Calculated properties

individual Mg atom on free-standing graphene with a pore-6 defect (six atoms of one ring removed), its 6 edge atoms each decorated with a single F, at the saddle point for penetration through the sheet | r2SCAN+rVV10 (remark: the spin state depends on the k-mesh) | Hirshfeld moment of Mg 0.75 μB | net spin moment 1.45 μB